[DFT-PBEsol] LaSc4 [I4/mmm], +2.4% uniaxial strain along [001]: density of states within about 0.2 eV of the Fermi level = 1.863 states/eV per atom
[LDA (VWN)] Ti4As5 [I4/m]: density of states within about 0.2 eV of the Fermi level = 0.456 states/eV per atom
[DFT-r2SCAN] TaRuAgNi [Pmmm, No. 47]: density of states within about 0.2 eV of the Fermi level = 0.201 states/eV per atom, mean Fermi velocity = 3.919 10⁵ m/s, Drude plasma energy (mean over directions) = 2.687 eV, resistivity times mean free path, ρλ (mean over directions) = 37.61 10⁻¹⁶ Ω m²
[DFT-r2SCAN] RuB2-type osmium diboride, -2% isotropic strain within the (001) plane: density of states within about 0.2 eV of the Fermi level = 0.178 states/eV per atom, Drude plasma energy (mean over directions) = 4.887 eV, resistivity times mean free path, ρλ (mean over directions) = 14.31 10⁻¹⁶ Ω m², energy relative to the unstrained cell = 16.71 meV/atom, mean in-plane stress, positive in tension = -15.33 GPa
[DFT-r2SCAN] CaPdAu [Imma]: density of states within about 0.2 eV of the Fermi level = 0.299 states/eV per atom, Drude plasma energy (mean over directions) = 4.301 eV, resistivity times mean free path, ρλ (mean over directions) = 19.95 10⁻¹⁶ Ω m²
[r2SCAN+D3(BJ)] MoTaSe4 [P-6m2, No. 187], at the lattice parameters of MoVSe4: density of states within about 0.2 eV of the Fermi level = 0.410 states/eV per atom
[DFT-r2SCAN] Zr2RuIn [P4/mmm, No. 123]: density of states within about 0.2 eV of the Fermi level = 0.750 states/eV per atom
[HSE03] La2Ag2SiGa [P3m1, No. 156]: density of states within about 0.2 eV of the Fermi level = 0.617 states/eV per atom
[DFT-PBEsol] YNi3Zn2 [Cmmm]: density of states within about 0.2 eV of the Fermi level = 0.657 states/eV per atom, shear modulus (Hill average) = 61.59 GPa, Young's modulus (Hill average) = 160.7 GPa, Drude plasma energy (mean over directions) = 4.389 eV, resistivity times mean free path, ρλ (mean over directions) = 10.69 10⁻¹⁶ Ω m², Poisson's ratio (Hill average) = 0.304
[mBEEF] Ti4CAs2N [P-3m1, No. 164], at the lattice parameters of Ti4CSb2N: density of states within about 0.2 eV of the Fermi level = 0.567 states/eV per atom
[TM] RuIr7 [Fm-3m, No. 225]: density of states within about 0.2 eV of the Fermi level = 0.859 states/eV per atom
[vdW-DF-cx] V4C3 [Cmmm]: density of states within about 0.2 eV of the Fermi level = 0.603 states/eV per atom